(100)-oriented Pt₂CuIn surface [I4/mmm], 8.1 Å film by LDA (remark: doubtful: it includes the strain energy of another functional's geometry) → surface energy per unit area 1.92 J/m²
MgIn₂GeO₆ [R3], neutral vacancy on the In sublattice (site 2 of 2), 40-atom cell, from the pure elements by HSE06 (remark: doubtful: it includes the strain energy of another functional's geometry) → defect formation enthalpy ΔHf 9.30 eV
NbWMn₄ [F4̄3m], neutral Nb-on-W antisite, 24-atom cell by HSE06 → average DOS within approximately ±0.4 eV of the Fermi level 0.666 states/eV per atom, spin polarization near the Fermi level 21.09 %, net magnetic moment of the simulation cell (spin only) 44.2 Bohr magnetons, largest on-site spin moment 3.398 Bohr magnetons
Ti₂WMoTe₈ [P6̄m2] by MS-PBEl → average DOS within approximately ±0.4 eV of the Fermi level 0.326 states/eV per atom
K2SrThS4 [P2/m], neutral K vacancy (site 2 of 2), 48-atom cell by MVS → calculated largest Eg near the Fermi energy 3.091 eV, calculated E_gap (HOMO-LUMO) 0.000 eV
(110)-oriented Y₅InSe₄ surface [I4/m], 12.9 Å film by PET-OMat-S (machine-learned potential) → surface energy per unit area 0.62 J/m²
(0001)-oriented Sr₃RhN₃ surface [P6₃/m], 10.5 Å film by r2SCAN+SOC → work function 2.82 eV
Ta2WTiC4 [I-4m2] by r2SCAN → average DOS within approximately ±0.2 eV of the Fermi level 0.339 states/eV per atom
CsH₂I [Pmmn], S atom occupying an I lattice site, 1 in 8 by SevenNet-0+D3(BJ) (machine-learned potential) → ΔE_sub 2.33 eV
TiCu₂ [P6/mmm] by PBEsol → bulk modulus 154 GPa
(110)-oriented PbBiO₂Cl surface [Cmcm], 5.1 Å film by LDA → surface energy per unit area 0.53 J/m²
GaAlSe₃, sheet by r2SCAN → lattice parameter along the a axis 3.788 Å, cell parameter along the b axis 6.216 Å, vertical distance between the top and bottom atoms 7.185 Å
(110)-oriented ZrTi₂Nb₂N₅ surface [I4mm], 8.7 Å film by PBEsol → average DOS within approximately ±0.2 eV of the Fermi level 0.423 states/eV per atom
MgCu2GeSe4 [I-42m], (100) surface, 5.7 Å film by PBEsol+D3 (remark: doubtful: it includes the strain energy of another functional's geometry) → surface energy per unit area 0.72 J/m²
K3NbO2SeS [Cm] by HSE06 → bulk modulus 15 GPa
Ti4FeRh [P4/mmm], (110) surface, 8.5 Å film by HSE06 → calculated Eg 0.00 eV
LiZn₂GaO₄ [I4̄2m], Ag atom occupying a Zn lattice site, 1 in 8 by TASK → net magnetic moment of the simulation cell (spin only) 0.998 Bohr magnetons, largest on-site spin moment 0.319 Bohr magnetons
YCuSi [P4/nmm], In atom occupying a Si lattice site, 1 in 8 by LDA → average DOS within approximately ±0.4 eV of the Fermi level 0.435 states/eV per atom
NbZnGa [P4/nmm] by PBEsol → softest optical mode frequency at q = 0 (negative if unstable) 88.17 1/cm
(112̄0)-oriented SrBeAsH surface [P3m1], 9.9 Å film by r2SCAN → electron affinity (EA) 2.64 eV
PdWP₂ [P6₃/mmc] by r2SCAN → lattice parameter along the a axis 3.417 Å, lattice parameter c 11.96 Å
Ti₃CoPd₂ [P4/mmm], neutral vacancy on the Pd sublattice, 24-atom cell, from the pure elements by AM05 (remark: doubtful: it includes the strain energy of another functional's geometry) → defect formation enthalpy ΔHf 2.79 eV
(100)-oriented SrZnBiSb surface [I4/mmm], 11.2 Å film by r2SCAN → average nearest-neighbor distance 2.986 Å, separation of the film's two opposite outermost atomic planes 9.691 Å, minimum nearest-neighbour distance 2.616 Å
Zn₂Ge₃O₈, (100) film, about 10 Å thick (on the ordered crystal's own axes), with Mg for the outermost Zn by HSE12s → electron affinity (EA) 1.92 eV